* BaCaGa4 (Pmmm): MACE-MPA-0 (machine-learned potential) (remark: without LO-TO splitting) maximum zone-center phonon frequency (no LO-TO splitting) 204 1/cm
* C3Hf2Ta (Immm): DFT-PBE average volume per atom 12.1 Å³ per atom
* Si2P2O (Cmc21), -2% biaxial strain in the (001) plane: DFT-PBE longest O–neighbour distance in the first coordination sphere 1.681 angstrom, strain perpendicular to the (001) plane 0.332 %
* STa (Pnma): revPBE calculated E_gap 0.00 eV
* ordered TaAs0.5P0.5 (Imm2), (001)-plane biaxial strain: -2%: rSCAN average volume per atom 16.2 Å³ per atom
* Mo3N4Nb (Pm-3m): SevenNet-l3i5 (machine-learned potential) average volume per atom 10.5 Å³ per atom
* GeSi3O8 (C2), -0.8% biaxial strain in the (001) plane: DFT-HSE06 calculated smallest valence-to-conduction band gap at the same k-point 6.955 eV
* NbSTe (R3m): PET-OMAD-S (machine-learned potential) E_form -0.80 eV atom⁻¹